Computed values

HSE06 hybrid DFT gives the Ge-vacancy pair (Ge(Si)–V(Si)) in silicon-I (charge -1, spin 3/2, about C3v symmetry, nucleus: Si with 4 Si at 2.36 to 2.37 Å, 3.94 Å from the atom with the most spin, mean of 6 alike) (remark: the ground state is unsure) a net spin on the atom (in its Voronoi cell) of 0.033 electrons, a net s spin on the atom (in its PAW sphere) of 0.003 electrons, a net p spin on the atom (in its PAW sphere) of 0.012 electrons and a net d spin on the atom (in its PAW sphere) of 0.001 electrons.